First-principles data

With r2SCAN+U, we obtain for Gd₂VO₅ in No. 33 an average volume per atom of 13.2 Å^3/atom.
With r2SCAN, we obtain for potassium cyanide in No. 12 an average volume per atom of 21.6 Å^3/atom.
With r2SCAN, we obtain for BaMn₂BiAs in No. 107 an average volume per atom of 26.5 Å^3/atom.
With r2SCAN, we obtain for Ba3Zn2Sc2As2O5 in I4/mmm an average volume per atom of 17.8 Å^3/atom.
With r2SCAN, we obtain for Y2MoN4 in Pnma an average volume per atom of 15.3 Å^3/atom.
With r2SCAN, we obtain for Cu₁₁Zn₁₃ in No. 25 (treated as non-magnetic) an average volume per atom of 12.6 Å^3/atom.
With r2SCAN, we obtain for ordered Cs₀.₂₅K₀.₅Li₀.₂₅Ge₀.₅Si₀.₅ in No. 63 an average volume per atom of 31.5 Å^3/atom.
With r2SCAN, we obtain for HfGe₃ in No. 139 an average volume per atom of 18.1 Å^3/atom.
Calculations on Au₂SnO₄ in No. 15 with r2SCAN+rVV10 yield an average volume per atom of 13.5 Å^3/atom.
Calculations on Zn₂FeScO₅ in No. 194 with r2SCAN+U yield an average volume per atom of 11.5 Å^3/atom.
With r2SCAN+rVV10, we obtain for BiSeO2 in P-1 an average volume per atom of 18.0 Å^3/atom.
With r2SCAN, we obtain for TiAg₅Hg in No. 51 an average volume per atom of 17.8 Å^3/atom.